[r2SCAN] cubic spinel CuRh2O4, P atom occupying an O lattice site (P_O), 1 out of 16: density of states within about 0.4 eV of the Fermi level = 0.649 states/eV per atom, spin polarisation near the Fermi level = -27.20 %, net spin moment of the cell = 2.87 μB, largest spin moment on one atom = 0.346 μB
[N12] HfRhCoIn (I-4m2): density of states within about 0.4 eV of the Fermi level = 0.598 states/eV per atom, largest spin moment on one atom = 0.904 μB
[r2SCAN+rVV10] NiAl (I41/amd): density of states within about 0.4 eV of the Fermi level = 0.260 states/eV per atom
[r2SCAN] W2V2S5Te3 (Pm): density of states within about 0.4 eV of the Fermi level = 0.506 states/eV per atom
[r2SCAN+SOC] Zn2Pt19Ag15 (Cm), long dopant–dopant distance: density of states within about 0.4 eV of the Fermi level = 0.649 states/eV per atom
[optB88-vdW] Al2NP (P-4m2) (remark: doubtful: the average over energy may be far from the value at the Fermi level itself, and can even change the other way): density of states within about 0.4 eV of the Fermi level = 0.142 states/eV per atom
[r2SCAN] Co2AgCu2 (P3m1), Zn atom occupying a Co lattice site (Zn_Co) (site 4 of 4), doped with 25% zinc: density of states within about 0.4 eV of the Fermi level = 0.495 states/eV per atom, spin polarisation near the Fermi level = -44.05 %, net spin moment of the cell = 5.362 μB, largest spin moment on one atom = 1.886 μB
[PBEsol] Heusler TiCu2Al, Pt atom occupying an Al lattice site (Pt_Al), 1 out of 8: density of states within about 0.4 eV of the Fermi level = 0.407 states/eV per atom